Simulation summary

- Ge-site B complexed with H in the vicinity of the Ge(001)–GeO<sub>2</sub> interface, distance from interface 1 into the Ge: 3.6 Å: HSE06 (remark: one site in one model) total spin moment in charge state 0 0.00 μ_B
- hafnon (HfO<sub>4</sub>Si), (Ti<sub>Hf</sub> + V<sub>O</sub>) complex, charge +1, spin 1/2, about Cs symmetry, nucleus: Ti with 7 O at 2.02 to 2.50 Å, part of the defect and with the most spin: r²SCAN on HSE06 geometries (remark: transition-metal guests' couplings missed their lab check; much of the isotropic part may be the PAW potential's error; the orbital term is left out, and may be large; in a test radical the isotropic part was over 25% off the all-electron value) A<sub>iso</sub>(⁴⁷Ti) 23.9 MHz
- polar Pca2₁ HfO<sub>2</sub> containing K on 6.25% of cation sites together with compensating O-site vacancies on 4.69% of O sites, no applied stress, one SQS realization with cell contents Hf<sub>30</sub>K<sub>2</sub>O<sub>61</sub>: r²SCAN+rVV10 (remark: the polar phase is strongly distorted) mean Born effective charge on K atoms 1.21 e, mean Born effective charge on Hf atoms 5.12 e, mean Born effective charge on O atoms -2.56 e
- a-In–Ga–Zn–O with cation ratio In:Ga:Zn = 1:4:1, Ga atom (bonded to 4 O; 2.97 Å from the defect) at interstitial H (charge -1; as a hydroxyl; nearest metals Ga at 2.5 Å, Zn at 2.7 Å, In at 2.7 Å, Ga at 3.0 Å and In at 3.0 Å): r2SCAN (remark: not checked against measurements; a learned potential made the glass; it may ionize in a larger cell; metals trap two of the electrons, and in HSE06 such forms are almost never as stable as charge +1; includes a lasting rearrangement of the glass; without the cell's charged background, about 0.2 eV higher per unit of positive charge; with the core hole its sign may differ) Ga 1s XPS binding energy shift (initial-state approximation) referenced to the mean of all Ga sites in the defect-free film 0.09 eV, ΔE<sub>B</sub>(Ga 1s, initial state) with respect to the same site in the defect-free cell -0.14 eV
- the reaction AlCl3* → AlCl2* + Cl* on Al-terminated RuAl(100) precovered with 2.5 Me-amd per nm², 1.61 nm² cell, Me-amd: N,N'-dimethylacetamidinate: optB88-vdW//rev-vdW-DF2 (remark: the same calculation in rev-vdW-DF2 missed its lab check on clean surfaces' barriers; the barrier may be too high, as the path starts above the reactants' lowest state; the saddle has no imaginary mode on a rigid slab; the clean surface's cell may differ in width; the clean surface's value is doubtful) ΔE<sub>a</sub>,app (covered − clean), with gas-phase reference states 0.01 eV
- loss of H⁺ and 2 H<sub>2</sub>O from [Ce(C<sub>2</sub>H<sub>3</sub>O<sub>2</sub>)<sub>2</sub>(H<sub>2</sub>O)<sub>6</sub>]⁺ in water to give [Ce(C<sub>2</sub>H<sub>3</sub>O<sub>2</sub>)<sub>2</sub>(OH)(H<sub>2</sub>O)<sub>3</sub>], ligand, in any protonation state: acetate: PBE0-D3(BJ)/SMD//B3LYP-D4 with 12 explicit outer waters (remark: the same calculation in ωB97M-V/SMD missed its lab check; the method's mean absolute error on like measurements is 2.2 log units) pKa value at 25 °C 8.1
- a-In–Ga–Zn–O with cation ratio In:Ga:Zn = 2:3:1, O atom (bonded to 3 In and 1 Zn at 2.01 to 2.17 Å), non-defective cell, melt-quench realization 5: r2SCAN (remark: such values missed their lab check; a learned potential made the glass) ¹⁷O quadrupole coupling C_Q (eQV_zz/h) 0.91 MHz, asymmetry parameter η of the electric field gradient tensor 0.66
- near-interface O vacancy in HfO<sub>2</sub>/SiO<sub>2</sub>/strained Si<sub>0.75</sub>Ge<sub>0.25</sub>(001) (in-plane lattice constant of Si), 0.7 Å into the amorphous SiO2 from interface 1, the upper (001) face of Si0.75Ge0.25 against SiO2, total charge 0, reaction: Si-Si + HF → Si-F + H-Si: r2SCAN (remark: one path at one site in one model; the products have a lower arrangement; not checked against measurements) reverse energy barrier 2.75 eV, reaction energy, ΔE -1.64 eV
- baddeleyite (O<sub>2</sub>Zr), (Cl<sub>O</sub> + N<sub>O</sub>) complex, charge -1, spin 1/2, on the O site with 4 Zr at a mean 2.21 Å and the O site with 3 Zr at a mean 2.09 Å, about C1 symmetry, nucleus: Zr with 6 O at 2.10 to 2.28 Å and 1 Cl at 2.42 Å, with the most spin: r²SCAN on HSE06 geometries atomic spin population (Voronoi partitioning) 0.349 electrons
- the reaction SiCH3* → CH3* + Si* on Mo/Si-terminated tetragonal MoSi2(110): optB88-vdW//rev-vdW-DF2 (remark: the same calculation in rev-vdW-DF2 missed its lab check) E<sub>a</sub> from the adsorbed reactant 1.06 eV
- perovskite BaZrO<sub>3</sub> supercell of 8 formula units with 1 Zr vacancy and 2 O vacancies, most stable of the arrangements considered, mechanically free, symmetry Pm, pseudocubic a, b, c from shortest to longest: r²SCAN+rVV10 (remark: not checked against measurements; includes local shifts around the defects) average a-axis polar displacement of zirconium atoms 0.043 Å, avg. Zr polar shift ∥ b 0.054 Å, c component of the average Zr polar displacement 0.000 Å
- bilayer of α-In2Se3-type Al2Se3 (fourfold side down) in AbBcA CaAbC stacking, site letters run upward through the stack, cations lowercase and anions uppercase: LDA (remark: not checked against measurements; rough, as the gap is nearly or fully closed) calculated E<sub>gap</sub> 0.0 eV
- short-circuited Mo(110)/Hf<sub>0.5</sub>Zr<sub>0.5</sub>O<sub>2</sub>(001)/Mo(110) capacitor with a polar Pca2_1 film, 8 cation planes thick, ordered alloy, bcc Mo strained to fit the film, abrupt single-domain model, polarization counted from cubic fluorite, with Pt in place of the metal of the electrode's first plane at its top interface, at the top electrode: RPBE on r²SCAN+rVV10 geometries (remark: the same calculation in r2SCAN+rVV10 missed its lab check; an electrode reconstructed; includes any change in the interface's bonding) ferroelectric modulation of the electron barrier height (polarisation away from minus towards the electrode) -0.96 eV
- thermally activated (plasma-free) ALD of Mo<sub>5</sub>Si<sub>3</sub> on Mo<sub>5</sub>Si<sub>3</sub>(110) with Si termination, half-cycles in the order MoOCl<sub>4</sub>, SiH<sub>4</sub>, doses: 10 Pa for 2 s then 100 Pa for 10 s, with 5 s purges: a mean-field microkinetic model on RPBE//rev-vdW-DF2 (worse than guessing on published processes) (remark: this model missed its lab check; saturation is unsure, as dense layers rebuild the surface; no growth of Mo5Si3, with solid SiO2 favoured; that may be false, as this functional puts deposition too far uphill) net Mo GPC at 100 °C 0.00 atoms/nm², net Si GPC at 100 °C 0.00 atoms/nm²
- amorphous Ga-Zn oxide (Ga:Zn = 1:2), O atom (bonded to 2 Ga and 1 Zn; 3.63 Å from the defect) at an O vacancy with one H 2.4 Å away (charge -1; as H on metal; the missing O was bonded to 1 Ga and 3 Zn; the metals nearest to the vacant site are Zn at 1.6 Å, Ga at 1.8 Å, Zn at 2.0 Å, Zn at 2.5 Å and Zn at 3.5 Å): HSE06 on r²SCAN geometries (remark: such values missed their lab check; a learned potential made the glass; metals trap two of the electrons, and in HSE06 such forms are almost never as stable as charge +1) ¹⁷O quadrupole coupling C_Q (eQV_zz/h) 6.05 MHz
- AlCTa<sub>2</sub> [P6<sub>3</sub>/mmc, hexagonal], diffusion of interstitial Sn: r2SCAN magnetic moment of Sn at the transition state 0 μ_B, relaxation volume ΔV<sub>rel</sub> at the transition state 19.3 Å^3, minimum Sn-Al distance at the transition state 2.61 Å, minimum Sn-Ta distance at the transition state 2.70 Å
- amorphous SiO<sub>2</sub> surface carrying 4.1 × 10¹⁴ OH/cm², band of the antisymmetric Si-C stretch of CH3 bonded to Si (mixed with the skeletal bend at Si bonded to two C and two O; rock of CH3 bonded to Si; one mode per cell) at the reacting site after the step O-H* + SiMe3(OEt) → O-SiMe2(OEt)* + CH4, computational cell 1.5 nm² in area: r²SCAN+rVV10 (remark: not checked against measurements; one small patch, and a learned potential made the glass; the product may have lower forms) out-of-plane IR intensity per cell 2.5 km/mol
- CH3CH(CH3)NCHCHNC(CH2)CH3 adsorbed on Ni/Si-terminated NiSi(010) (axes b < a < c): rev-vdW-DF2 closest C(ads)–Si(surf) contact 2.01 Å, closest N(ads)–Si(surf) contact 1.88 Å, closest N(ads)–Ni(surf) contact 2.01 Å, r<sub>max</sub>(C–C), adsorbate-internal bonds 1.53 Å, longest C-N bond length in the adsorbate 1.49 Å
- a-In–Ga–Zn–O with cation ratio In:Ga:Zn = 3:2:1, O atom (bonded to 1 In and 2 Ga at 1.83 to 2.17 Å), non-defective cell, melt-quench realization 8: HSE06 on r²SCAN geometries (remark: such values missed their lab check; a learned potential made the glass) ¹⁷O quadrupole coupling C_Q (eQV_zz/h) 5.14 MHz
- paired Sc_Al and V_N at the 180° DW on (21-30) in wz-AlN, IDB*, kink density 1 per 2.5 cells, wall displacement via kink migration, defect charge state q = +1, located at (0.333, 0.667, 0) and (-0.333, 0.333, 0) in the non-polar reference (parent) cell, wall coverage one per 123 Å²: HSE06 on r²SCAN+rVV10 geometries (remark: not checked against measurements) domain-wall motion barrier without the defect, for the same wall area 1.497 eV
- amorphous InGaO_x (In/Ga = 1/2), Ga atom (bonded to 4 O; to 5 O without the defect; 3.50 Å from the defect) at an O vacancy (charge +2; the missing O was bonded to 2 In and 1 Ga; nearest metals In at 2.2 Å, In at 2.3 Å, Ga at 2.8 Å, Ga at 3.3 Å and Ga at 3.5 Å): HSE06 on r²SCAN geometries (remark: such values missed their lab check; a learned potential made the glass; includes a lasting rearrangement of the glass) ⁷¹Ga quadrupole coupling C_Q (eQV_zz/h) 23.9 MHz
- a-In–Ga–Zn–O with cation ratio In:Ga:Zn = 1:1:2, O atom (bonded to 2 In and 1 Zn; to 2 In and 2 Zn without the defect; 2.91 Å from the defect) at an O vacancy holding one H (charge -1; as H on metal; the missing O was bonded to 1 In, 1 Ga and 2 Zn; nearest metals In at 1.6 Å, Ga at 1.6 Å, Zn at 2.5 Å, Ga at 2.9 Å and Zn at 2.9 Å): r2SCAN (remark: not checked against measurements; a learned potential made the glass; metals trap two of the electrons, and in HSE06 such forms are almost never as stable as charge +1; without the cell's charged background, about 0.2 eV higher per unit of positive charge; with the core hole its sign may differ) O 1s XPS binding energy shift (initial-state approximation) referenced to the mean of all O sites in the defect-free film -0.37 eV, ΔE<sub>B</sub>(O 1s, initial state) with respect to the same site in the defect-free cell -0.43 eV
- Ge–Ge bond scission in the Ge model cluster GeH<sub>2</sub>(GeH<sub>3</sub>)–GeH<sub>3</sub> by F⁻(aq), microsolvated by 2 additional H2O, c(etchant) = 1 mol/L, direct path without an adduct: ωB97M-V/C-PCM//B3LYP-D4 (remark: this method missed its lab check) G(reactant complex) − G(separated reactants) at 25 °C 42.8 kJ/mol, Gibbs free energy of Int-1 referenced to reactants at infinite separation, after bond cleavage with a new group on the center, T = 25 °C 123.5 kJ/mol, second-intermediate free energy referenced to the free reactants (bond broken, entering group bonded to the centre, 25 °C) 115.2 kJ/mol, relative Gibbs energy of the third transition state (hydrogen transfer, 25 °C, separated reactants = 0) 135.5 kJ/mol, Gibbs energy ΔG of the post-reactive complex relative to the reactants at infinite separation (25 °C) 59.9 kJ/mol
- a-In–Ga–Zn–O with cation ratio In:Ga:Zn = 4:1:1, O atom (bonded to 2 Ga and 1 Zn at 1.85 to 1.98 Å), non-defective cell, melt-quench realization 5: HSE06 on r²SCAN geometries (remark: such values missed their lab check; a learned potential made the glass) ¹⁷O quadrupole coupling C_Q (eQV_zz/h) 5.99 MHz
- gas-phase electron-impact dissociative ionization of MoO<sub>2</sub>Cl<sub>2</sub>·THF to neutral MoO<sub>2</sub>Cl<sub>2</sub> + THF⁺, with 2 electrons outgoing, thf: tetrahydrofuran: ωB97M-V//ωB97X-D3(BJ) (remark: not checked against measurements) minimum energy thermochemically required for the reaction at 0 K 9.81 eV
- fluorinated ZnO(10-10) (wurtzite) with F at 11.9 per nm², surface Zn atom (bonded to 2 O and 2 F, and to F of the adsorbate; 2.7 Å below the adsorbate-free surface's top heavy atom) beside reacted ClF3 (split into ClF2 (on O and Zn) and F (on Zn)), coverage 0.75 × 10¹⁴ cm⁻²: PBEsol ΔSCF on r²SCAN+rVV10 geometries (remark: its lab check passed, but had no case like this; the surface is metastable, as it has a lower form; its calibration, in a metal, may not carry over; other products may be lower) Zn 2p3/2 core ionization energy (relative to the vacuum level of the surface with no adsorbate, calibrated using one experimental peak) 1028.54 eV
- the aqueous cleavage of the Si-Ge bond of SiH3-GeH3 (a cluster model of SiGe) by F⁻ with NH4⁺, 3 further explicit waters, etchant at 1 mol/L, its parts already together, associative path: ωB97M-V/SMD//B3LYP-D4 (remark: this method missed its lab check) electronic energy of the post-reaction complex with respect to the separated reactants -76.3 kJ/mol
- CTi [Fm-3m, cubic], Na diffusion by exchange with a vacancy, at a Ti lattice site with a paired Ti vacancy, rich limits bounded by the pure elements or by spontaneously forming vacancies, no competing compounds included: PBEsol on r²SCAN geometries (remark: the same calculation in r2SCAN missed its lab check; a lower path may be missing; diffusion in real samples may be far faster) Ti-rich activation energy for diffusion via equilibrium vacancies 7.09 eV, C-rich activation energy for diffusion via equilibrium vacancies 6.42 eV
- aqueous conversion of [Hf(C6H12NO3)(OH)(H2O)2] (capped octahedral, singlet, ligand bound by 3 alcohol O and 1 amine N) to [Hf(C6H13NO3)(OH)2] (octahedral, singlet, ligand bound by 2 alcohol O, 1 alcohol OH and 1 amine N, protonated at coordinated alcohol O), balanced by liquid water; ligand, in any protonation state: triethanolamine: LC-ωPBE-D3(BJ)/SMD//B3LYP-D4 with no outer waters (remark: not checked against measurements) standard free energy change ΔG° at 25 °C -5.4 kJ/mol
- the gas-phase abstraction Cu(dmap)2 + OH → Cu(CH3N(CH3)CH2C(CH3)O)(dmap) + H2O, dmap: 1-dimethylamino-2-propoxide: transition-state theory with Eckart tunneling on PBE0-D3(BJ)//ωB97X-D3(BJ) (remark: not checked against measurements; spin-contaminated; overstated, as the saddle lies below the reactants) common logarithm of the high-pressure limiting rate coefficient in cm³ molecule⁻¹ s⁻¹ at 100 °C -9.3, common logarithm of the high-pressure limiting rate coefficient in cm³ molecule⁻¹ s⁻¹ at 200 °C -9.3, common logarithm of the high-pressure limiting rate coefficient in cm³ molecule⁻¹ s⁻¹ at 300 °C -9.6, common logarithm of the high-pressure limiting rate coefficient in cm³ molecule⁻¹ s⁻¹ at 400 °C -10.0
- Al<sub>2</sub>Se<sub>2</sub>Te monolayer, α-In<sub>2</sub>Se<sub>3</sub> structure, selenium-aluminum-tellurium-aluminum-selenium from the bottom, in a form with sixfold metals and the middle anion off-centre, on the polar form's lattice: r²SCAN+rVV10 (remark: not checked against measurements; the gap closes away from the polar form, so it's sensitive to the k-mesh) energy relative to the polar phase 18.79 meV per 5-atom cell
- gaseous CrO2(NEtMe)2, name: bis(ethylmethylamido)dioxochromium: ωB97M-V//ωB97X-D3(BJ) E(anion, optimized) − E(anion, neutral geometry) -0.79 eV